Simulation summary

NpPd2Si2 (I4/mmm), +2.4% (110) biaxial strain / GGA-PBEsol (remark: not the ground state) / strain normal to the (110) plane -2.679 %
Cu3SbSe4 (I-42m), -1.5% biaxial strain in the (110) plane / r²SCAN / strain normal to the (110) plane 1.460 %
HfTiGe (P4/nmm), +2% (110) biaxial strain / r²SCAN / strain normal to the (110) plane -1.139 %
SrNi2P2 (I4/mmm), -1.2% (110) biaxial strain / r²SCAN / strain normal to the (110) plane 1.187 %
Mn2Ga5 (P4/mbm), +2.4% (110) biaxial strain / GGA-PBEsol / strain normal to the (110) plane -1.154 %
TmMn2Ge2 (I4/mmm), +1.5% (110) biaxial strain / GGA-PBEsol / strain normal to the (110) plane -0.723 %
MgAg2SnSe4 (I-42m), -1.5% (110) biaxial strain / HSE / strain normal to the (110) plane 1.469 %
C24H20Si (P-421c), -1% (110) biaxial strain / HSE06+D3 / strain normal to the (110) plane 0.227 %